H-covered 4H-SiC(11-20), neutral S atom on C's site, 1.07 nm² cell | HSE06-D3(BJ)//r2SCAN+rVV10 (remark: its k-points omit Γ, so the gap may be too wide; the dopant has lost some of that site's bonds) | computed gap of the thin slab with its surface states (with S in the top atomic layer): 2.76 eV | highest occupied level of the slab (with S in the top atomic layer, relative to vacuum): -4.42 eV | lowest unoccupied level of the slab (with S in the top atomic layer, relative to vacuum): -1.67 eV | computed gap of the thin slab with its surface states (with S in the top atomic layer, without that site's H): 1.44 eV | highest occupied level of the slab (with S in the top atomic layer, without that site's H, relative to vacuum): -3.80 eV | lowest unoccupied level of the slab (with S in the top atomic layer, without that site's H, relative to vacuum): -2.36 eV
α-cristobalite SiO2(101) with 4.9 single silanols per nm², reaction O-SiH2I* + H2O2 → O-SiHI(OH)* + H2O (oxidant's insertion; following O-H* + SiH2I2 → O-SiH2I* + HI; the grafted Si is bonded to one O of the surface), 1.63 nm² cell | r2SCAN+rVV10 | computed gap of the thin slab with its surface states (before the step): 5.65 eV
bare (10-10) surface of AlN, etch step (*F)(*NH)AlF2 → the surface without it + AlF3(g) (AlF3 leaving; once the site has reacted with 3 HF), 0.93 nm² cell | HSE06-D3(BJ)//r2SCAN+rVV10 (remark: the initial surface has a lower form) | computed gap of the thin slab with its surface states (before the step): 3.74 eV | highest occupied level of the slab (before the step, relative to vacuum): -7.12 eV | lowest unoccupied level of the slab (before the step, relative to vacuum): -3.38 eV
bare (110) surface of GaAs, etch step *GaCl2 + Cl2(g) → *GaCl2-Cl + Cl (on 1 As), where Cl is shared with Ga (Cl2 splitting its Cl-Cl bond; once the site has reacted with 2 Cl2), 1.35 nm² cell | r2SCAN+rVV10 (remark: its k-points omit Γ, so the gap may be too wide) | computed gap of the thin slab with its surface states (before the step): 1.71 eV | computed gap of the thin slab with its surface states (with the products adsorbed): 1.75 eV
hydrogen-passivated Si(100)-2×1 surface with one hydrogen atom on each dimer atom, etch step (*Si)2(*SiH)Si• + SF6(g) → (*Si)2(*SiH)SiF + SF5(g) (the dangling bond taking F from SF6), 1.18 nm² cell | HSE06-D3(BJ)//r2SCAN+rVV10 (remark: its k-points omit Γ, so the gap may be too wide) | computed gap of the thin slab with its surface states (before the step): 1.47 eV | highest occupied level of the slab (before the step, relative to vacuum): -5.29 eV | lowest unoccupied level of the slab (before the step, relative to vacuum): -3.82 eV | computed gap of the thin slab with its surface states (at the transition state): 1.08 eV | computed gap of the thin slab with its surface states (after the step, with any gaseous product gone): 2.09 eV | highest occupied level of the slab (after the step, with any gaseous product gone, relative to vacuum): -5.70 eV
NH2/NH-terminated β-Si3N4(0001) (6.0 and 6.0 nm⁻², respectively), reaction N-H* + Ta(OEt)5 → N-Ta(OEt)4* + EtOH (first ligand exchange), 1.50 nm² cell | HSE06-D3(BJ)//r2SCAN+rVV10 | computed gap of the thin slab with its surface states (before the step): 4.14 eV | highest occupied level of the slab (before the step, relative to vacuum): -4.87 eV | lowest unoccupied level of the slab (before the step, relative to vacuum): -0.73 eV | computed gap of the thin slab with its surface states (at the transition state): 4.00 eV | computed gap of the thin slab with its surface states (after the step, with any gaseous product gone): 4.18 eV | highest occupied level of the slab (after the step, with any gaseous product gone, relative to vacuum): -4.95 eV
4H-SiC(11-20):H surface, neutral As atom on Si's site, 1.07 nm² cell | HSE06-D3(BJ)//r2SCAN+rVV10 (remark: its k-points omit Γ, so the gap may be too wide) | computed gap of the thin slab with its surface states (with As in the top atomic layer): 1.82 eV | highest occupied level of the slab (with As in the top atomic layer, relative to vacuum): -4.74 eV | lowest unoccupied level of the slab (with As in the top atomic layer, relative to vacuum): -2.92 eV | computed gap of the thin slab with its surface states (with As in the top atomic layer, without that site's H): 4.03 eV | highest occupied level of the slab (with As in the top atomic layer, without that site's H, relative to vacuum): -5.77 eV | lowest unoccupied level of the slab (with As in the top atomic layer, without that site's H, relative to vacuum): -1.73 eV
α-Al2O3(0001) covered by 5.1 terminal OH and 5.1 bridging OH groups per nm², etch step *Al + *OH + HBr(g) → *Al-Br + H2O(g) (HBr turning OH into H2O), 1.37 nm² cell | HSE06-D3(BJ)//r2SCAN+rVV10 | computed gap of the thin slab with its surface states (before the step): 6.73 eV | highest occupied level of the slab (before the step, relative to vacuum): -8.36 eV | lowest unoccupied level of the slab (before the step, relative to vacuum): -1.63 eV
otherwise clean GaP(110), reaction Al(CH3)2* → AlCH3* + CH3* (decomposition of an adsorbed fragment; the group's CH3 moves to a surface Ga atom that is bonded to its site, and its Al atom bonds to a surface P atom that is two bonds from its site) at two bonded surface atoms (Ga-CH3 and P-Al(CH3)2), 1.25 nm² cell | HSE06-D3(BJ)//r2SCAN+rVV10 (remark: its k-points omit Γ, so the gap may be too wide; the surface rearranged as it relaxed) | computed gap of the thin slab with its surface states (at the transition state): 2.39 eV | computed gap of the thin slab with its surface states (with the products adsorbed): 2.46 eV
bare C-type (bixbyite) In2O3(111), etch step *InF2 + HF(g) → *InF2-F + H (on 1 O), where F is shared with In and In (HF splitting its H-F bond; once the site has reacted with 2 HF), 1.78 nm² cell | HSE06-D3(BJ)//r2SCAN+rVV10 | computed gap of the thin slab with its surface states (before the step): 2.40 eV | highest occupied level of the slab (before the step, relative to vacuum): -7.38 eV | lowest unoccupied level of the slab (before the step, relative to vacuum): -4.98 eV | computed gap of the thin slab with its surface states (with the products adsorbed): 2.40 eV
bare a-InGaZnO4, etch step (*Br)(*OH)GaBr2 → the surface without it + GaBr3(g) (GaBr3 leaving; once the site has reacted with 3 HBr), at the Ga that starts bonded to O at 1.93, Br at 2.28, Br at 2.28 and Br at 2.39 Å, whose 1.93 Å bond breaks, 1.16 nm² cell | HSE06-D3(BJ)//r2SCAN+rVV10 (remark: one patch of a glass that a learned potential made) | computed gap of the thin slab with its surface states (before the step): 2.98 eV | highest occupied level of the slab (before the step, relative to vacuum): -7.90 eV | lowest unoccupied level of the slab (before the step, relative to vacuum): -4.93 eV | computed gap of the thin slab with its surface states (after the step, with any gaseous product gone): 2.91 eV | highest occupied level of the slab (after the step, with any gaseous product gone, relative to vacuum): -7.87 eV | lowest unoccupied level of the slab (after the step, with any gaseous product gone, relative to vacuum): -4.96 eV
hydroxylated monoclinic ZrO2(-111), with 2.3 terminal OH, 2.3 bridging OH and 2.3 H2O per nm², reaction O-H* + AlCl3 → O-AlCl2* + HCl (first ligand exchange), 1.33 nm² cell | HSE06-D3(BJ)//r2SCAN+rVV10 | computed gap of the thin slab with its surface states (before the step): 5.58 eV | highest occupied level of the slab (before the step, relative to vacuum): -7.37 eV | lowest unoccupied level of the slab (before the step, relative to vacuum): -1.79 eV
Si0.5Ge0.5(100)-(2×1):F (one F per dimer atom), etch step (*GeF)(*Si)2SiF + H(g) → (*Si)2SiHF + *GeF• (H• breaking the Si-Ge dimer bond, from the Si side), at a site with one Si that starts bonded to F at 1.60, Si at 2.35, Si at 2.36 and Ge at 2.47 Å, whose 2.47 Å bond breaks, 1.22 nm² cell | HSE06-D3(BJ)//r2SCAN+rVV10 (remark: its k-points omit Γ, so the gap may be too wide; one random arrangement of the alloy) | computed gap of the thin slab with its surface states (before the step): 1.82 eV | highest occupied level of the slab (before the step, relative to vacuum): -7.38 eV | lowest unoccupied level of the slab (before the step, relative to vacuum): -5.55 eV | computed gap of the thin slab with its surface states (with the products adsorbed): 1.36 eV
hydrogen-passivated Ge(100)-2×1 surface with one hydrogen atom on each dimer atom, etch step (*Ge)2(*GeH)Ge(OH) + H2O(g) → (*Ge)2Ge(OH)2 + *GeH2 (H2O breaking the Ge-Ge dimer bond), 1.28 nm² cell | HSE06-D3(BJ)//r2SCAN+rVV10 (remark: its k-points omit Γ, so the gap may be too wide) | computed gap of the thin slab with its surface states (before the step): 1.75 eV | highest occupied level of the slab (before the step, relative to vacuum): -5.12 eV | lowest unoccupied level of the slab (before the step, relative to vacuum): -3.37 eV | computed gap of the thin slab with its surface states (at the transition state): 1.78 eV | computed gap of the thin slab with its surface states (with the products adsorbed): 1.83 eV
amorphous Si2N2O with 1.7 NH2, 3.4 OH and 3.4 NH per nm², etch step (*NH)2(*O)Si(OH) + HF(g) + H2O(g) → (*NH)2SiF(OH) + *OH + H2O(g) (HF breaking the Si-O back bond, with H2O as the proton's relay), at the Si that starts bonded to O at 1.62, O at 1.66, N at 1.70 and N at 1.73 Å, whose 1.66 Å bond breaks, 1.18 nm² cell | r2SCAN+rVV10 (remark: its edge-sharing tetrahedra may be unusually reactive; one patch of a glass that a learned potential made; one site of one small amorphous model; the surface is metastable, as it has a lower form) | computed gap of the thin slab with its surface states (after the step, with any gaseous product gone): 4.43 eV
hydrogen-covered AlN(0001), neutral Y atom on Al's site, H on three top atoms in four, 1.00 nm² cell | HSE06-D3(BJ)//r2SCAN+rVV10 (remark: includes a rearrangement of the surface; its k-points omit Γ, so the gap may be too wide) | computed gap of the thin slab with its surface states (with Y in the third atomic layer): 4.61 eV | highest occupied level of the slab (with Y in the third atomic layer, relative to vacuum): -8.41 eV | lowest unoccupied level of the slab (with Y in the third atomic layer, relative to vacuum): -3.80 eV | computed gap of the thin slab with its surface states (with Y in the fifth atomic layer): 4.61 eV | highest occupied level of the slab (with Y in the fifth atomic layer, relative to vacuum): -8.58 eV | lowest unoccupied level of the slab (with Y in the fifth atomic layer, relative to vacuum): -3.98 eV